Calculated properties

[r2SCAN] Sr₂Al₂Ge₂P (space group No. 12): mean Bader charge (Sr) = 1.42 e, mean Bader charge (Al) = 1.74 e, mean Bader charge (Ge) = -2.10 e, mean Bader charge (P) = -2.13 e
[r2SCAN] Sr₃Pd₈Zn (space group No. 160): mean Bader charge (Sr) = 1.35 e, mean Bader charge (Pd) = -0.53 e, mean Bader charge (Zn) = 0.21 e